Formula & Case & Theory & Remark & Average formation energy per adsorbate with respect to CH$_4$ and H$_2$ gases, 2.6 adsorbates/nm² [eV] \\
\hline
adlayer of Cp on W(110) & surface cell area 1.14 nm² & r²SCAN+rVV10//rev-vdW-DF2 & not checked against measurements; lies above a mixture of thinner and denser layers in rev-vdW-DF2 & 4.00 \\